Computed values

[PBE] AlMoGe (P3₂12), Ga_Ge defect, 1 out of 9: density of states within about 0.4 eV of the Fermi level = 0.467 states/eV per atom